Ti₄FeAu₃ (P4/mmm), (110)-plane biaxial strain: -1.5% by SevenNet-0 (machine-learned potential) → atomic volume 15.9 A^3/atom
C₄Br₄S₃ (P-1) by r2SCAN+D3(BJ) (remark: doubtful) → hole effective mass (harmonic mean over directions) 2.951 m_0
LaSeCl (Pmmn) by vdW-DF-C09 → electron band mass 1.26 m_0
hemusite (Cu₆SnMoS₈), under 8 GPa by DFT-PBEsol → electron band mass 0.19 m_0
HfTiAsSb (P3m1), P3m1-ordered, unlike-pair fraction 12% by PET-OMAD-S (machine-learned potential) → energy relative to the ordered P63mc structure -67.97 meV/atom
K3Rb3H4F2 (C2) by PBEsol+D3(BJ) → electron band mass 0.62 m_0
Al3GaS4F4 (P3m1) by SevenNet-0+D3(BJ) (machine-learned potential) → C44 6.59 GPa, ν (Hill average) 0.298
Rb3K2LiSb2 (R-3m) by DFT (r2SCAN) → compression modulus 13 GPa
Ag₃P₁₁ (Cm), (100)-plane biaxial strain: -1% by hybrid DFT (HSE06) → calculated bandgap 1.44 eV
Be₃HgS₄ (P-43m) by PBEsol+D3(BJ) → C44 46.62 GPa, ν (Hill average) 0.313, longitudinal sound velocity v_l (polycrystalline) 5.610 km/s, transverse elastic wave velocity in the polycrystal 2.928 km/s, θ_D from the mean sound velocity 384.2 K
Rb2HfClBr5 (I4mm) by PET-MAD-S 1.6 (machine-learned potential) → atomic volume 33.4 A^3/atom
Mg₃Al₂P₄ (C2/c), under 6 GPa by DFT (r2SCAN) → hole effective mass (harmonic mean over directions) 0.477 m_0
Tl2Ga2S3Se (R3m) by r2SCAN+D3(BJ) → hole effective mass (harmonic mean over directions) 0.175 m_0
La₄LuZr₃Bi₂Sb₂ (C2) by PET-OMat-S (machine-learned potential) → formation energy -0.70 eV/atom
Zn₂CdO₃ (Cmc2₁) by hybrid DFT (HSE06) → formation energy -1.37 eV/atom
HfZr₂VN₄ (C2), ferromagnetic (110) sheets with alternating magnetization by DFT (r2SCAN) → mass per unit volume 8.514 g/cm3, average distance from each atom to its closest neighbor 2.226 Å
Sr₂CaPBi (P4/mmm) by r2SCAN+rVV10 → calculated direct band gap 0.259 eV
Al₅As₄P (I-4) by hybrid DFT (HSE06) → compression modulus 79 GPa
Nb4Mn4Ni4Al3Ga (P-43m) by hybrid DFT (HSE06) → atomic volume 13.1 A^3/atom
SrCuMn2F8 (Cmmm) by MACE-MPA-0 (machine-learned potential) → Hill-averaged shear modulus G_H 23.18 GPa, aggregate Young's modulus Y (VRH) 62.01 GPa, ν (Hill average) 0.338, longitudinal sound velocity v_l (polycrystalline) 4.986 km/s, transverse elastic wave velocity in the polycrystal 2.469 km/s, θ_D from the mean sound velocity 334.3 K
BaSi₇P₁₀ (P1), (001)-plane biaxial strain: +1.6% by hybrid DFT (HSE06) → atomic volume 21.0 A^3/atom
Sr₂SeI₂ (R-3m), at the lattice parameters of Sr₂TeI₂ by PBEsol+D3(BJ) → Hill-averaged shear modulus G_H 8.63 GPa, aggregate Young's modulus Y (VRH) 20.82 GPa, C11 33.98 GPa, C12 5.73 GPa, C13 5.06 GPa
Mn₂CoPd₃ (Cmmm), at the lattice parameters of Mn₂CoNi₃ by optB88-vdW → net magnetic moment μ 1.11 μ_B/atom
C₆H₃F₃ (C2/c) by DFT (LDA) (remark: doubtful) → hole effective mass (harmonic mean over directions) 6.239 m_0
B₂SbAs (Cm), Cm-ordered, unlike-pair fraction 44% by DFT-PBEsol → calculated bandgap 0.58 eV
Ti8PdAuZn2 (I4/mmm) by DFT (LDA) → near-Fermi-level density of states (DOS, window half-width ≈ 0.4 eV) 0.800 states/eV per atom
AlBN2 (P3m1) by DFT-PBEsol → atomic volume 8.2 A^3/atom
Co6PtGe4 (P3m1), -3% biaxial strain in the (0001) plane by DFT-PBEsol → ε_zz (z normal to the (0001) plane) 4.127 %
Y₂CrPt₃Si₄ (P-4m2) by v2-sregTM → calculated bandgap 0.00 eV
Nb5W4Cr (P4/mmm) by optB88-vdW → calculated bandgap 0.00 eV
Ir₇RhNi₂ (P3m1), +1.5% axial strain in the [0001] direction by r2SCAN+SOC (remark: doubtful: the average over energy may be far from the value at the Fermi level itself, and can even change the other way) → near-Fermi-level density of states (DOS, window half-width ≈ 0.2 eV) 1.324 states/eV per atom
barium chromate(VI) (BaCrO₄) (I4₁/a), under 5 GPa by DFT (LDA) → calculated direct band gap 2.751 eV; vs observed: BaCrO4 (Pnma) at ambient pressure: band gap 2.63 eV